Calculated properties

RPBE predicts that a single Sn adatom at an A step (with a square microfacet) of Cu(111) (remark: the same calculation in r2SCAN+rVV10 missed its lab check on barriers) has a terrace migration energy for hopping, upper terrace of 0.034 eV, a diffusion barrier for hopping along the lower step edge of 0.207 eV, an activation energy for hopping down over the step edge, starting at the upper edge of 0.456 eV, a step-edge (Ehrlich–Schwoebel) barrier for interlayer hopping, descent saddle minus terrace saddle of 0.378 eV, an exchange barrier for interlayer transport down the step, measured from the upper-edge site of 0.180 eV and an E$_{ES}$ (exchange), descent saddle relative to terrace saddle of 0.103 eV.

r²SCAN+rVV10 predicts that an isolated Hf adatom at the B-type step (triangular microfacet) on Pt(111) (remark: this method missed its lab check on barriers; the adatom is metastable, as it's lower once it enters or rearranges the surface; the slab's magnetism may be an artefact) has a terrace migration energy for hopping, upper terrace of 0.175 eV, a diffusion barrier for hopping along the lower step edge of 0.667 eV, an activation energy for hopping down over the step edge, starting at the upper edge of 0.820 eV, a step-edge (Ehrlich–Schwoebel) barrier for interlayer hopping, descent saddle minus terrace saddle of 1.083 eV, an exchange barrier for interlayer transport down the step, measured from the upper-edge site of 0.050 eV and an E$_{ES}$ (exchange), descent saddle relative to terrace saddle of 0.314 eV.

r²SCAN+rVV10 predicts that a single Cu adatom at an A step (with a square microfacet) of Pd(111) (remark: this method missed its lab check on barriers; the slab's magnetism may be an artefact) has a terrace migration energy for hopping, upper terrace of 0.128 eV, a diffusion barrier for hopping along the lower step edge of 0.463 eV, an activation energy for hopping down over the step edge, starting at the upper edge of 0.549 eV, a step-edge (Ehrlich–Schwoebel) barrier for interlayer hopping, descent saddle minus terrace saddle of 0.466 eV, an exchange barrier for interlayer transport down the step, measured from the upper-edge site of 0.436 eV and an E$_{ES}$ (exchange), descent saddle relative to terrace saddle of 0.352 eV.

r²SCAN+rVV10 predicts that a single Zr adatom at a close-packed step of Rh(100) (remark: this method missed its lab check on barriers; the program warned about an electronic state; the slab's magnetism may be an artefact) has a terrace migration energy for hopping, upper terrace of 0.793 eV, a diffusion barrier for hopping along the lower step edge of 0.574 eV, an activation energy for hopping down over the step edge, starting at the upper edge of 1.515 eV, a step-edge (Ehrlich–Schwoebel) barrier for interlayer hopping, descent saddle minus terrace saddle of 0.996 eV, an exchange barrier for interlayer transport down the step, measured from the upper-edge site of 0.880 eV and an E$_{ES}$ (exchange), descent saddle relative to terrace saddle of 0.361 eV.

r²SCAN+rVV10 predicts that a single Ta adatom at an A step (with a square microfacet) of Re(0001) (remark: this method missed its lab check on barriers) has a terrace migration energy for hopping, upper terrace of 0.339 eV, a diffusion barrier for hopping along the lower step edge of 0.587 eV, an activation energy for hopping down over the step edge, starting at the upper edge of 1.108 eV, a step-edge (Ehrlich–Schwoebel) barrier for interlayer hopping, descent saddle minus terrace saddle of 1.024 eV, an exchange barrier for interlayer transport down the step, measured from the upper-edge site of 0.586 eV and an E$_{ES}$ (exchange), descent saddle relative to terrace saddle of 0.502 eV.